| Formula | Symmetry | System | Functional | Remark | Result |
|---|---|---|---|---|---|
| one Cl atom replacing one O atom in amorphous In-Ga oxide (In:Ga atomic ratio 1:2) | - | - | HISS | a learned potential made the glass; not checked against measurements | standard deviation over sites of the reaction energy for filling the O vacancy from ½Cl2 (charge 0 when empty, +1 when filled, Fermi level at the CBM) 0.86 eV |
| Ta4N5 | I4/m | C trapped at a vacancy of Ta, C next to 1 N, host N displaced off the lattice sites | r2SCAN | - | smallest ħω of the three localized C modes in a rigid host lattice 36 meV; ħω_2 of C in the frozen host (ω1 ≤ ω2 ≤ ω3) 96 meV; highest vibrational mode energy ħω of C (host atoms fixed) 171 meV |
| the gas-phase abstraction Cu(Me-amd) + O → Cu(CH3NC(CH3)NCH2) + OH | - | Me-amd: N,N'-dimethylacetamidinate | r2SCAN-D4//ωB97X-D3(BJ) | the same calculation in ωB97M-V missed its lab check on transition metals' reaction enthalpies | ΔH of reaction at 298 K -145.7 kJ mol⁻¹ |
| ordered Hf0.5Zr0.5O2 | Pc | (Al_Zr + C_O) complex, polar orthorhombic phase, Hf and Zr in alternate (001) planes, charge 0, spin 1/2, on the O site with 1 Hf and 2 Zr at a mean 2.11 Å, about C1 symmetry, nucleus: Zr with 7 O at 2.11 to 2.29 Å, 3.09 Å from the atom with the most spin | HSE06 | - | ⁹¹Zr quadrupole coupling constant CQ 15.6 MHz; quadrupole asymmetry parameter 0.71; Voronoi atomic spin population ρ 0.009 electrons; integrated s spin density inside the atomic PAW sphere 0.003 electrons; integrated d spin density inside the atomic PAW sphere 0.007 electrons |
| surface reaction CH3OH* → CH3* + OH* on Ru(0001) precovered with 1.3 PhEt/nm² | - | 1.59 nm² cell, PhEt: ethylbenzene | rev-vdW-DF2 | this method missed its lab check on clean surfaces' barriers; only an estimate, as no saddle converged; the clean surface's cell may differ in width | ΔEa,app (covered − clean), with gas-phase reference states -0.49 eV |
| amorphous InGaZnO4 with an areal OH density of 6.9 groups/nm² | - | reaction O-H* + O-Zr(NEtMe)3* → (O)2Zr(NEtMe)2* + HNEtMe (later ligand exchange; following O-H* + Zr(NEtMe)4 → O-Zr(NEtMe)3* + HNEtMe; the grafted Zr is bonded to one O and one OH of the surface), in-plane supercell area 1.16 nm² | HSE06-D3(BJ)//r2SCAN+rVV10 | r2SCAN+rVV10 missed its lab check on barriers; a higher saddle may lie on the way; may be largely strain; one patch of a glass that a learned potential made; other bonds change too; the forward barrier counts from a state in which a bond has already changed; the saddle covers only a later part of the step; the saddle may be that of another motion | effective energy barrier including the desorption step (largest climb from any state to any later state) 1.01 eV |
| Pd at an W site in a-W64B20N16 | - | average over sites | r2SCAN | not checked against measurements; a learned potential made the glass | substitutional energy with respect to bulk palladium and bulk tungsten 0.50 eV |
| the aqueous cleavage of the Si-O bond of Si(OSiH3)(OH)2-OH (a cluster model of SiO2) by acid hydrolysis with H3O⁺ | - | 3 further explicit waters, etchant at 1 mol/L, associative path | LC-ωPBE-D3(BJ)/SMD//B3LYP-D4 | this method missed its lab check; the change with temperature is unreliable; probably too high, as the hydronium must stay beside the bond | log10 of the Eyring rate constant per bond (s⁻¹) at 80 °C and 1 M etchant 0.5; log10 of the Eyring rate constant per bond (s⁻¹) at 160 °C and 1 M etchant 0.9 |